1. InAlNSb (P3m1), (11-20) slab, 7.8 Å thin film: r2SCAN+D3(BJ) electron affinity (EA) 4.61 eV
2. Sc5Fe (C2/m), (110) slab, 12.2 Å thin film: r2SCAN+rVV10 DOS within ~0.2 eV of E_F 1.303 states/eV per atom
3. ErPdAsP (P4/nmm): EV93 DOS within ~0.2 eV of E_F 1.187 states/eV per atom, spin polarization near the Fermi level -41.72 %, highest spin moment of any atom 2.591 μ_B
4. CsKNH5 (Cm): r2SCAN meta-GGA average electron effective mass 1.00 mₑ
5. Fe2Pd7 (Fmmm), (001) slab, 11.6 Å thin film: r2SCAN meta-GGA ⟨d_NN⟩ 2.610 angstrom, z_max − z_min of the slab's atomic positions 10.02 angstrom, shortest interatomic distance 2.560 angstrom
6. Hf2TaS5Te (P3m1), point defect V_S^{0} (site 4 of 5), 36-atom supercell, elemental reference states: rVV10 formation enthalpy 4.23 eV
7. Zr2VSe6 (R-3), 2D slab, 1 layer thick: HSE06+D3(BJ) (remark: doubtful) electron affinity (EA) 5.42 eV
8. FeCo2 (P21/m): GGA-PBEsol DOS within ~0.4 eV of E_F 1.783 states/eV per atom, spin polarization near the Fermi level 29.64 %, highest spin moment of any atom 1.186 μ_B